Simulation summary

Compound  Case  Functional  Remark  Result
fluorinated ($\bar{1}$11) surface of monoclinic HfO$_2$ with 18.3 F atoms per nm²  N atom (bonded to 2 C and Si) of intact adsorbed SiH3(NiPr2), areal coverage of 0.76 per square nanometer  HSE06 ΔSCF on r2SCAN+rVV10 geometries  its lab check passed, but had no case like this; the surface is metastable, as it has a lower form; a bond of the surface opens  core-level N 1s binding energy (from the vacuum level of the adsorbate-free surface, calibrated to one measured line) 403.89 eV
bare β-Si3N4(10-10)  surface N atom (bonded to 2 Si, and to C of the adsorbate; level with the adsorbate-free surface's top heavy atom; one of 2 alike) beside intact adsorbed CO, coverage 0.76 per nm²  PBEsol ΔSCF on r2SCAN+rVV10 geometries  its lab check passed, but had no case like this; a bond of the surface opens  core-level N 1s binding energy (from the vacuum level of the adsorbate-free surface, calibrated to one measured line) 403.86 eV; core-level N 1s binding-energy shift (relative to the substrate's own line) 0.20 eV